We ran PBEsol on HfO₂ (polar orthorhombic Pca2₁) doped with Y on 12.5% of the cation sublattice and charge-balanced by vacancies on 3.12% of O sites (ε_biax = +2%, (111) film, one Hf₂₈Y₄O₆₂ SQS, monodomain, axes: 1 long, 3 along P (P = 0 in fluorite)) (remark: not checked against measurements; functionals disagree widely) and found that its d33,f along the film normal is 9.42 pm/V. When HfCl4 adsorbed on a full inhibitor layer of acetylacetone (enol) (bound by Hacac → C5H7O2* + ½ H2; 2.7 per nm²), less one molecule per cell, on pristine Co(0001) (in-plane cell area 1.47 nm²) is calculated with rev-vdW-DF2//r2SCAN+rVV10 (remark: not checked against measurements), the non-dissociative adsorption energy (negative if bound) is -1.97 eV. We ran LDA on wurtzite GaN co-doped with Mg (8.33% of cation sites) and Si (8.33% of cation sites) (film orientation (0001), -2% biaxial strain, Ga₄₀Mg₄Si₄N₄₈ simulation cell, one quasi-random structure) (remark: not checked against measurements) and found that its static dielectric tensor component ε_11 = ε_22 at constant strain (3 ∥ c) is 9.27 and its static dielectric constant along c at fixed strain is 10.56. We ran r2SCAN on the B–vacancy pair moving on the Si sublattice in C54-titanium disilicide (path: the lowest for long-range travel along one line) (remark: a rival form or path lies close; not checked against measurements) and found that its lowest principal component of the activation elastic dipole tensor, transition state minus the orientation average of the ground state (positive if the crystal expands) is -2.1 eV, its middle principal value of the elastic dipole difference between the transition state and the orientational average of the ground state, positive for expansion is -0.3 eV and its max. principal value of the migration dipole tensor, transition state minus orientational average of the ground state (> 0 for expansion) is 1.9 eV. We ran PBEsol on Sc-doped, O-deficient tetragonal Hf₀.₅Zr₀.₅O₂ (P42/nmc) with Sc on 18.8% of cation sites and compensating vacancies on 4.69% of O sites (unstressed, disorder represented by a single Hf₁₃Zr₁₃Sc₆O₆₁ quasirandom cell) (remark: the same calculation in r2SCAN+rVV10 missed its lab check; the tetragonal cell is distorted, and is tetragonal only on average; nearer to cubic than to tetragonal) and found that its ε_r^S (static, mean) is 33.3, its lowest eigenvalue of the clamped static dielectric tensor is 27.5, its intermediate principal low-frequency dielectric constant at constant strain, ionic plus electronic is 32.5 and its largest principal static dielectric constant at fixed strain is 39.9. When 3R-tantalum carbosulfide in #166 (r²SCAN geometry) is calculated with LAK (remark: without dispersion, so weakly bound layers or chains may lie too far apart), the resistivity–mean free path product for transport along a, constant-λ approximation is 13.3 ×10⁻¹⁶ Ω m², the resistivity–mean free path product for transport along c, constant-λ approximation is 315 ×10⁻¹⁶ Ω m² and the resistivity-mean free path product ρλ in the constant-λ approximation (from the orientationally averaged conductivity) is 19.5 ×10⁻¹⁶ Ω m². We ran ωB97M(2)//PBE0-D3(BJ) on the gas-phase reaction La(nPr)3 → LaH(nPr)2 + propene (remark: not checked against measurements) and found that its ΔH_rxn at 298 K is 114.4 kJ mol⁻¹. We ran harmonic transition-state theory on r2SCAN+rVV10//rev-vdW-DF2 on Si₂H₆(ads) → SiH₃SiH₂(ads) + H(ads) on Si-terminated tetragonal MoSi₂(112) (remark: the same calculation in rev-vdW-DF2 missed its lab check on barriers) and found that its log10 of the forward rate coefficient in s⁻¹ at 200 °C is 8.2, its log10 of the forward rate coefficient in s⁻¹ at 300 °C is 8.8, its log10 of the forward rate coefficient in s⁻¹ at 400 °C is 9.3, its log10(k_rev/s⁻¹) at 300 °C, per site at unit coverages is -2.0 and its log10 of the reaction probability per incident gas molecule at 300 °C is -3.3. When monoclinic (P21/c) ZrO2 with Y on 12.5% of the cation sites and compensating vacancies on 3.12% of the O sites (clamped to the polar phase's (111) plane at +2% biaxial strain, in its own lowest orientation, one quasi-random Zr28Y4O62 cell) is calculated with r2SCAN (remark: not checked against measurements), the min(a_pc, b_pc, c_pc) is 5.054 Å, the intermediate pseudocubic lattice parameter is 5.192 Å and the length of the longest pseudocubic cell edge is 5.366 Å. We ran r2SCAN on NaPt₃B in #191 (r²SCAN geometry) and found that its average Fermi velocity is 8.07 ×10⁵ m/s. We ran HSE06 + Boltzmann transport with a constant relaxation time on Ca₃Rh₈B₆ in #69 (r2SCAN-optimized geometry with lattice parameters a < b < c) (remark: the same calculation in r2SCAN missed its lab check on Hall coefficients for a constant mean free path) and found that its ordinary R_H (B ∥ a, B → 0, 295 K) is 5.33 ×10⁻¹⁰ m³/C, its ordinary Hall effect (OHE) coefficient in a weak b-axis magnetic field at 295 K (negative for electrons) is 1.12 ×10⁻¹⁰ m³/C, its low-field ordinary Hall coefficient R_H at 295 K for B ∥ c is 3.58 ×10⁻¹⁰ m³/C and its directionally averaged low-field Hall coefficient R_0 at T = 295 K is 3.34 ×10⁻¹⁰ m³/C. We ran rev-vdW-DF2 on SiHN(C(CH₃)(NCH(CH₃)₂))(CH(CH₃)₂)* → SiN(C(CH₃)(NCH(CH₃)₂))(CH(CH₃)₂)* + H* on the Ni-terminated δ-Ni₂Si(100) surface (axes b < a < c) (remark: not checked against measurements; the surface itself rearranges) and found that its reaction energy E_rxn, non-interacting separate adsorbates is -0.10 eV. We ran r2SCAN+rVV10 on Zr(NMe2)4 adsorbed on a free monolayer of MoS2, with one top S in 16 missing (adsorbed without dissociation, 0.72/nm²) (remark: the gap nearly closes, so it's sensitive to the cell and method; a bond of the surface opens) and found that its shortest Zr(adsorbate)-S(surface) bond length is 3.34 Å and its largest change in d(Zr–N) from the free to the adsorbed molecule is 0.029 Å. We ran PBEsol on polar orthorhombic (Pca21) ZrO₂ with Ce on 6.25% of the cation sites (uniform cation-plane-crossing switching path through Pbcm (oxygen crosses), (111) film, ε_biax = -1%, one quasirandom Zr₃₀Ce₂O₆₄ cell) (remark: not checked against measurements) and found that its barrier height for polarization switching is 130.7 meV per formula unit, its total energy change on polarization reversal with the dopant configuration frozen is 2.5 meV per formula unit and its P_s along c (ΔP/2) is 67.2 μC/cm². When the band of the antisymmetric deformation of CH3 bonded to C (2 modes per cell) at the reacting site after the step Si-H* + Si(nPr)Cl3 → Si-Si(nPr)Cl2* + HCl on H/Si(100)-(2×1) at 1 ML coverage (one H on each dimerized Si) (1.2 nm² per periodic cell) is calculated with PBEsol (remark: not checked against measurements; the product may have lower forms; rough, from few k-points), the IR band intensity per simulation cell (sum over both field directions parallel to the surface) is 9.9 km/mol. When a vacancy–Ge defect pair (v_Ga–Ge_Ga) in β-gallia (charge 0, spin 1, on the Ga site with 4 O at a mean 1.84 Å and the Ga site with 4 O at a mean 1.84 Å, about C2h symmetry, nucleus: O with 4 Ga at 1.88 to 2.10 Å, 2.74 Å from the atom with the most spin, mean of 4 alike) is calculated with HSE06, the N_p↑ − N_p↓ in the atom's PAW sphere is 0.021 electrons.